DFT results

1. TaFePb2Si2 (No. 12): WC density of states within about 0.2 eV of the Fermi energy 0.590 states/eV per atom, spin polarization near the Fermi level -24.05 %, maximum atom-resolved spin moment 2.448 Bohr magnetons
2. VAsH (No. 156): PW91 density of states within about 0.2 eV of the Fermi energy 0.569 states/eV per atom
3. RhIrO4 (No. 65), under 8 GPa pressure: r2SCAN density of states within about 0.2 eV of the Fermi energy 0.482 states/eV per atom
4. CuO (No. 131): PBEsol density of states within about 0.2 eV of the Fermi energy 0.557 states/eV per atom, mean magnitude of the group velocity on the Fermi surface 2.974 10⁵ m/s
5. Ge2PbC3 (No. 156): r2SCAN+D3(BJ) density of states within about 0.2 eV of the Fermi energy 0.167 states/eV per atom
6. InGaN2 (No. 123): r2SCAN (remark: doubtful) density of states within about 0.2 eV of the Fermi energy 0.060 states/eV per atom
7. WTaGeSi3 (Cm): PBEsol density of states within about 0.2 eV of the Fermi energy 0.237 states/eV per atom
8. CuIn (Imma): optB88-vdW density of states within about 0.2 eV of the Fermi energy 0.301 states/eV per atom, mean magnitude of the group velocity on the Fermi surface 10.45 10⁵ m/s